Within r²SCAN, La3Ir2Pd2Sn4 (Immm) is found to have an occupation n_4d per Pd atom of 9.3, a palladium 4d band centre (filled states only, Fermi level at zero) of -3.06 eV, an occupation n_5s per Sn atom of 1.3, a tin 5s band centre (filled states only, Fermi level at zero) of -7.81 eV, an occupation n_5p per Sn atom of 2.8 and a tin 5p band centre (filled states only, Fermi level at zero) of -2.73 eV.
Within r²SCAN, Ag5Zn7 (No. 12) is found to have an occupation n_4d per Ag atom of 9.9, a silver 4d band centre (filled states only, Fermi level at zero) of -5.37 eV, an occupation n_3d per Zn atom of 10 and a zinc 3d band centre (filled states only, Fermi level at zero) of -7.81 eV.
Within r²SCAN, LaAu4Al8Ge (No. 139) is found to have an occupation n_5d per La atom of 2.2, a lanthanum 5d band centre (filled states only, Fermi level at zero) of -2.72 eV, an occupation n_4f per La atom of 0.2, a lanthanum 4f band centre (filled states only, Fermi level at zero) of -1.86 eV, an occupation n_5d per Au atom of 9.5 and a gold 5d band centre (filled states only, Fermi level at zero) of -6.28 eV.
KVMoF6 (No. 149) was studied in r²SCAN+U, where its occupation n_3p per K atom equals 6.0, its DOS-weighted average of E − E_VBM over occupied K 3p states equals -13.43 eV, its occupation n_3d per V atom equals 3.4, its DOS-weighted average of E − E_VBM over occupied V 3d states equals -0.71 eV, its occupation n_4d per Mo atom equals 3.8 and its DOS-weighted average of E − E_VBM over occupied Mo 4d states equals -4.29 eV.
Within r²SCAN, Ca2NiPd3Sb4 (No. 115) is found to have an occupation n_5p per Sb atom of 3.7 and an antimony 5p band centre (filled states only, Fermi level at zero) of -3.51 eV.
LiGd(CO3)2 (C2/c) was studied in r²SCAN, where its occupation n_2p per O atom equals 4.8 and its DOS-weighted average of E − E_VBM over occupied O 2p states equals -3.23 eV.
La2Pd3Al2 (No. 63) was studied in r²SCAN, where its occupation n_3p per Al atom equals 2.1 and its aluminum 3p band centre (filled states only, Fermi level at zero) equals -2.73 eV.
Sc3NiIr2Al3 (P-62m) was studied in r²SCAN, where its occupation n_3d per Sc atom equals 1.8, its scandium 3d band centre (filled states only, Fermi level at zero) equals -2.52 eV, its occupation n_3d per Ni atom equals 8.9, its nickel 3d band centre (filled states only, Fermi level at zero) equals -2.29 eV, its occupation n_5d per Ir atom equals 8.2 and its iridium 5d band centre (filled states only, Fermi level at zero) equals -2.96 eV.
Within r²SCAN+rVV10, KMnVTe3 (No. 11) is found to have an occupation n_3p per K atom of 6.0, a DOS-weighted average of E − E_VBM over occupied K 3p states of -14.51 eV, an occupation n_3d per Mn atom of 5.5, a DOS-weighted average of E − E_VBM over occupied Mn 3d states of -3.26 eV, an occupation n_3d per V atom of 3.8 and a DOS-weighted average of E − E_VBM over occupied V 3d states of -1.52 eV.
Within r²SCAN, InGa6Al (No. 38) is found to have an occupation n_5s per In atom of 1.1, an indium 5s band centre (filled states only, Fermi level at zero) of -4.87 eV, an occupation n_5p per In atom of 1.7, an indium 5p band centre (filled states only, Fermi level at zero) of -4.15 eV, an occupation n_4s per Ga atom of 1.2 and a gallium 4s band centre (filled states only, Fermi level at zero) of -5.40 eV.
NbAuGaAl (Pmmm) was studied in r²SCAN, where its occupation n_4p per Ga atom equals 2.2, its gallium 4p band centre (filled states only, Fermi level at zero) equals -4.14 eV, its occupation n_3p per Al atom equals 2.1 and its aluminum 3p band centre (filled states only, Fermi level at zero) equals -4.35 eV.
Within r²SCAN, La6Au5Ge (No. 71) is found to have an occupation n_4s per Ge atom of 1.4, a germanium 4s band centre (filled states only, Fermi level at zero) of -8.19 eV, an occupation n_4p per Ge atom of 3.0 and a germanium 4p band centre (filled states only, Fermi level at zero) of -1.76 eV.